| compound | symmetry | case | functional | remark | isotropic ²⁹Si hyperfine coupling a [MHz] | axial ²⁹Si hyperfine coupling b (A∥ = a + 2b) [MHz] |
|---|---|---|---|---|---|---|
| beta-Si3N4 | P63/m | Ir on Si's site, charge -2, spin 1/2, about C1 symmetry, nucleus: Si with 4 N at 1.64 to 1.76 Å, 3.12 Å from the atom with the most spin | HSE06 | the ground state is unsure; the isotropic part lacks core polarization | 7.75 | -1.16 |
| 3C-SiC | F-43m | Al on Si's site next to a vacancy of C, 3C polytype, charge 0, spin 1/2, about Cs symmetry, nucleus: Si with 4 C at 1.87 to 1.89 Å, 3.02 Å from the atom with the most spin, mean of 2 alike | r2SCAN on HSE06 geometries | the isotropic part lacks core polarization | -23.2 | -2.10 |
| tetragonal ZrSiO4 | I4_1/amd | Y_Zr-Al_Si pair, charge -1, spin 1/2, about Cs symmetry, nucleus: Si with 4 O at 1.62 to 1.63 Å, 3.41 Å from the atom with the most spin | PBEsol on HSE06 geometries | the isotropic part lacks core polarization | 2.48 | -0.20 |
| diamond cubic Si | Fd-3m | Li_i-Au_Si pair, charge -1, spin 1/2, about C1 symmetry, nucleus: Si with 4 Si at 2.35 to 2.37 Å, 5.88 Å from the atom with the most spin | DD-PBE0 on HSE06 geometries | the isotropic part lacks core polarization | -20.4 | -3.46 |
| wurtzite AlN | P63mc | Li on Al's site next to Si on Al's site, charge 0, spin 1/2, about C1 symmetry, nucleus: Si with 4 N at 1.71 to 1.80 Å, part of the defect, 3.78 Å from the atom with the most spin | r2SCAN on HSE06 geometries | the isotropic part lacks core polarization | 1.34 | -0.24 |
| zircon-type HfSiO4 | - | Mn_Hf, charge +1, spin 2, about Cs symmetry, nucleus: Si with 4 O at 1.57 to 1.66 Å, 3.52 Å from the atom with the most spin | DD-PBE0 on HSE06 geometries | the ground state is unsure; the isotropic part lacks core polarization | 7.40 | -0.25 |
| α-quartz SiO2 | P3_221 | S_O-Hf_Si pair, charge -1, spin 1/2, about C1 symmetry, nucleus: Si with 3 O at 1.64 to 1.66 Å and 1 S at 2.06 Å, 3.03 Å from the atom with the most spin | PBEsol on HSE06 geometries | this charge is never the stable one; the isotropic part lacks core polarization | -56.1 | -12.4 |
| Si2N2O | Cmc21 | vanadium (V, which isn't a vacancy) on Si's site, charge -2, spin 3/2, about C1 symmetry, nucleus: Si with 1 O at 1.65 Å and 3 N at 1.65 to 1.76 Å, 2.99 Å from the atom with the most spin | r2SCAN on HSE06 geometries | the isotropic part lacks core polarization | -9.20 | -0.29 |